r2SCAN predicts that SrRuO3 [I4/mcm] (+2.4% uniaxial strain along [100], other dimensions held) has a mean nearest-neighbour distance of 2.118 Å, a smallest first-neighbour distance of ruthenium of 1.998 Å and a distance from ruthenium to the furthest atom in its first coordination sphere of 2.005 Å. PET-MAD-S 1.6 (machine-learned potential) predicts that FeB-type TiSi (-0.8% (010) biaxial strain) has an average volume per atom of 14.7 Å³ per atom. SCAN gives SnGe₃Si₂N₈ [Imm2] a me* of 0.24 m_e. MS2 gives CaGeSn₂O₆ [P4/mmm] an average volume per atom of 12.9 Å³ per atom. PBE predicts that MgZrCSe [P3m1] has a me* of 0.98 m_e. PBE gives Ni₂PAs [C2/m] (+2.4% (100) biaxial strain) a calculated band gap of 0.00 eV. PET-OMat-S (machine-learned potential) predicts that Al₂PAs [P3m1] has a bulk elastic modulus of 74 GPa. PBE gives HgSiAsBi [R3m] a heat of formation of 0.31 eV/atom. PBEsol predicts that Pb2ZrGeO6 [Amm2] (Amm2 order with 50% unlike pairs) (remark: doubtful: it includes the strain energy of another functional's geometry) has a heat of formation of -1.99 eV/atom. PBE gives TaNbN₂ [Amm2] (remark: doubtful: it includes the strain energy of another functional's geometry) a configurational energy (Pmma ordering taken as zero) of 2.283 meV per atom. PBE predicts that PbGeSi14 [P-42m] has a lowest optical-branch frequency at the BZ center (negative for an imaginary mode) of 66.28 cm-1. r2SCAN predicts that tetragonal perovskite BaTiO₃ (under uniaxial strain of +1% in the [100] direction, other dimensions fixed) has a mean nearest-neighbour distance of 2.099 Å, a smallest first-neighbour distance of titanium of 1.841 Å and a distance from titanium to the furthest atom in its first coordination sphere of 2.015 Å. LDA gives Mg₂Pd₃O₈ [P6₃mc] a calculated band gap of 0.74 eV. PBE predicts that Sc₄InN₅ [R3̄m] (+0.8% (0001) biaxial strain) has a strain perpendicular to the (0001) plane of -0.370 %. PBE predicts that NbRuCoAl [P4mm] (-1.6% (001) biaxial strain) has an electronic DOS in a window of about ±0.2 eV centered on the Fermi energy of 0.816 states/eV per atom and a Fermi velocity averaged over the Fermi surface of 2.716 10⁵ m/s. PBE predicts that Fe2CoAl [P4/mmm] has a lowest optical-branch frequency at the BZ center (negative for an imaginary mode) of 187.7 cm-1.